First-principles data

ωB97M(2)//PBE0-D3(BJ) run on gas-phase reaction Mg(OtBu)2 → Mg(OtBu) + OtBu (remark: not checked against measurements) finished: bond dissociation enthalpy at 298 K = 387.3 kJ/mol
r²SCAN-D4//PBE0-D3(BJ) run on gas-phase reaction PH2(SMe) → PH2 + SMe (remark: not checked against measurements) finished: bond dissociation enthalpy at 298 K = 255.5 kJ/mol
r²SCAN-D4//PBE0-D3(BJ) run on gas-phase reaction Sc(tBu)Cl2 → ScCl2 + tBu (remark: not checked against measurements) finished: bond dissociation enthalpy at 298 K = 235.6 kJ/mol
PBE0-D3(BJ) run on the gas-phase reaction SiCl3(O2CH) → SiCl3 + O2CH (remark: not checked against measurements) finished: bond dissociation enthalpy at 298 K = 452.2 kJ/mol, reaction entropy at 298 K and 1 bar = 178 J/(mol K)